Simulation summary

B3LYP-D4/C-PCM with no outer waters run on monoanion [SbF2(OH)2]⁻ in water solution, disphenoidal geometry, multiplicity 1 finished: bond length from Sb to F = 2.124 Å, bond length from Sb to hydroxide = 2.033 Å